formula & case & theory & remark & energy change on moving the solute from a substitutional site in bulk Mo to the segregation site [eV] \\
\hline
Zn at the [$\bar{1}$11] Σ13 (431) symmetric tilt grain boundary in bcc Mo & solute replacing Mo at 2.3 Å from the GB plane, coverage of 1 atom per 1.01 nm² & DFT (r2SCAN) & this method missed its lab check & -0.14 \\